Computed values

| compound | space group | case | functional | remark | result |
|---|---|---|---|---|---|
| HfZrSSe3 | No. 6 | nanosheet, 1 layer thick | PBE+D3(BJ) | - | average distance from each atom to its closest neighbor 2.606 Å; out-of-plane distance between the outermost atoms 3.211 Å; unit-cell edge length a 3.718 Å; cell parameter along the b axis 6.423 Å |
| Ti4Ni4Si3Ge | No. 215 | - | r2SCAN+rVV10 | doubtful: it includes the strain energy of another functional's geometry | ΔH_mix relative to TiNiSi (F-43m) and TiNiGe (F-43m) -0.188 meV atom⁻¹ |
| ordered Cd0.5Hg0.5S | No. 156 | (11-20) surface plane, film thickness 4.2 Å | HSE06@PBE | - | calculated electronic band gap 2.7 eV |
| InAlSTe2 | - | point defect I_Te (6-fold site) in a sheet, dopant: I, 12.5% | DFT (PBEsol) | - | electronic density of states near the Fermi level (within about 0.4 eV) 0.259 states/eV per atom |
| Mo3ReS8 | No. 25 | point defect S_Mo⁰ (site 3 of 3), supercell of 24 atoms | TPSS | - | electronic density of states near the Fermi level (within about 0.4 eV) 0.399 states/eV per atom |
| GeBiSbTe4 | No. 160 | nanosheet, 1 layer thick | rVV10 | doubtful | electron affinity χ 4.3 eV |
| AgCu2Sn | P-6m2 | - | DFT-LDA | - | elastic modulus C44 27.99 GPa |
| MnCoGe2 | No. 191 | - | MACE-MPA-0 (machine-learned potential) | - | volume per atom 14 Å3/atom |